Q: What does r2SCAN give for tetragonal calcium platinum phosphide (CaPt3P) in No. 129?
A: The superconducting gap Δ is 1.3 meV, the relative spread of SC gap values is 73 %, the London penetration length is 78 nm, the coherence length is 36 nm, the Sommerfeld constant γ including the electron-phonon factor (1 + λ) is 11 mJ/(K² mol of formula units) and the N(EF) for both spins is 0.43 per eV per atom.

Q: What does HSE06 + SOC give for holes in SrBiBS4 in C2/m?
A: The maximum PF/τ at room temperature is 5.4 ×10¹⁰ W/(m K² s), the maximum PF/τ at 600 K is 13 ×10¹⁰ W/(m K² s) and the maximum PF/τ at 900 K is 20 ×10¹⁰ W/(m K² s).

Task: estimate the r2SCAN + SOC result for monoclinic LaSiP3 in No. 14 (remark: The undoped crystal's own electrons and holes change the coefficient by 10 μV/K or more up to 10¹⁸ per cm³ at 900 K, and the second set's often at heavier doping and lower temperature too. Those values hang on the gap, and on giving electrons and holes the same relaxation time. r2SCAN usually makes a gap too narrow. HSE06 gives these bands a gap of 1.27 eV).
Answer: Seebeck coefficient S of the undoped material at 600 K -169 μV/K and Seebeck coefficient S of the undoped material at 900 K -124 μV/K

Task: estimate the r2SCAN+rVV10 result for monoclinic C2H10N2O12S4Zn3 in No. 15.
Answer: isochoric specific heat capacity (298 K) 0.743 J g⁻¹ K⁻¹

Q: What does r2SCAN give for tetragonal lanthanum nickel silicide (LaNiSi) in No. 109?
A: The pressure coefficient of the highest-frequency mode is 6.8 cm-1/GPa, the Grüneisen constant of the highest-frequency vibration is 2.19, the min. Grüneisen γ (modes ≥ 50 cm-1) is 1.01 and the bulk modulus of elasticity is 97 GPa.

Task: estimate the r2SCAN result for orthorhombic nickel disilicide (NiSi2) in No. 64 (remark: without LO-TO splitting).
Answer: ω_max(Γ) 416 cm⁻¹

Task: estimate the r2SCAN result for Sc2IrO6 in P42/mnm.
Answer: combined compliance S11 + S12 (0 K) 3.13 1/TPa, S13 at 0 K -1.10 1/TPa and S33 at 0 K 3.44 1/TPa

Q: What does r2SCAN give for V2GaC MAX phase (calculated at 600 K) (remark: metallic, and in good metals electrons carry most of the heat; by r2SCAN, their part is 34 W/(m K) at 300 K; the lattice part leaves out scattering by electrons, so may be too high)?
A: The lattice thermal conductivity κL is 10 W/(m K), the κL (isotopically pure) is 10 W/(m K), the κ_lat (grain size 100 nm) is 8.0 W/(m K), the phononic thermal diffusivity is 3.2 mm²/s, the isochoric heat capacity per unit volume is 3.27 MJ/(m³ K) and the heat-capacity-weighted mean anharmonic linewidth relative to frequency (%) is 1.1.

Q: What does r2SCAN+U give for orthorhombic silver nickel fluoride (AgNiF3) in No. 63?
A: The √⟨u_a²⟩ of Ag at 298 K is 0.125 Å, the root-mean-square displacement of silver atoms along b at 298 K is 0.113 Å, the u_rms of Ag along c at 298 K is 0.112 Å, the √⟨u_a²⟩ of Ni at 298 K is 0.084 Å, the root-mean-square displacement of nickel atoms along b at 298 K is 0.096 Å and the u_rms of Ni along c at 298 K is 0.082 Å.

Task: estimate the r2SCAN+U result for monoclinic sodium iron platinum oxide (Na4FePtO6) in No. 5 (calculated at 300 K).
Answer: Λ_median of heat-carrying phonons 25 nm, median phonon group velocity (heat-carrying modes) 3.2 km/s and median relaxation time of heat-carrying phonons 7.5 ps

Q: What does r2SCAN give for orthorhombic perovskite LaTmO3 (calculated at 300 K)?
A: The lattice thermal conductivity κL is 2.8 W/(m K), the κL (isotopically pure) is 2.8 W/(m K), the κ_lat (grain size 100 nm) is 2.0 W/(m K), the phononic thermal diffusivity is 1.2 mm²/s, the isochoric heat capacity per unit volume is 2.37 MJ/(m³ K) and the heat-capacity-weighted mean anharmonic linewidth relative to frequency (%) is 4.2.

Q: What does r2SCAN+U give for orthorhombic zinc aluminum chromium oxide (ZnAlCrO4) in No. 74 (calculated at 300 K)?
A: The κL,a is 31 W/(m K), the b-axis lattice thermal conductivity is 35 W/(m K) and the LTC along the c-axis is 35 W/(m K).